{"formula": "O3-CrKS₂", "case": "Sr-on-K substitution (Sr_{K}), 25% Sr", "xc": "hybrid DFT (HSE06)", "calculated widest gap near the Fermi level [eV]": 1.595, "calculated gap between filled and empty levels [eV]": 0.056, "net spin moment of the cell [μB]": 13, "largest spin moment on one atom [μB]": 3.766}
{"formula": "C₈MoSi₇", "sg": "R3m", "xc": "GFN1-xTB (tight binding)", "density of states within about 0.4 eV of the Fermi level [states/eV per atom]": 0.129}
{"formula": "TiTaSi4", "sg": "F222", "case": "(110) surface, 4.1 Å film", "xc": "DFT (r2SCAN)", "mean distance to the nearest neighbour [Å]": 2.444, "distance between the film's outermost nuclei [Å]": 3.043, "shortest distance between two atoms [Å]": 2.402}
{"formula": "TaNbP2", "sg": "Imm2", "case": "neutral P interstitial, 32-atom cell", "xc": "DFT (r2SCAN)", "density of states within about 0.4 eV of the Fermi level [states/eV per atom]": 0.316}
{"formula": "As₃Br₂INb₃", "sg": "Cm", "xc": "DFT (PBE)", "mean distance from I to its 2 nearest neighbours [Å]": 2.806, "mean distance from Br to its 2 nearest neighbours [Å]": 2.662}
{"formula": "AgCrS₂", "sg": "R3m", "case": "(112̄0) face, 6.9 Å film", "xc": "DFT (PBEsol)", "electron affinity [eV]": 4.72}
{"formula": "TaW₇", "sg": "P4̄m2", "xc": "DFT (r2SCAN)", "lattice constant a [Å]": 5.082, "lattice constant c [Å]": 5.085, "density [g/cm³]": 18.56, "mean distance to the nearest neighbour [Å]": 2.613, "mean distance from Ta to its 14 nearest neighbours [Å]": 2.953}
{"formula": "ordered Hg₀.₅Zn₀.₅Se₀.₅Te₀.₅", "sg": "P3m1", "case": "(112̄0) face, 10.8 Å film", "xc": "Stillinger-Weber (force field)", "surface energy [J/m²]": 0.63}